Calculated properties

DFT-HSE06 run on SnPb3S3Se [R3m, no. 160] finished: atomic volume = 26.8 A^3/atom
GAM run on Ca4P2ClBr [P2/m, no. 10] finished: atomic volume = 27.1 A^3/atom
MACE-MPA-0 (machine-learned potential) run on Ba2CaSiO5 [P-42m, no. 111] finished: atomic volume = 17.4 A^3/atom
DFT (LDA) run on ordered Cd0.4Zn0.6S [R3m, no. 160] finished: atomic volume = 20.8 A^3/atom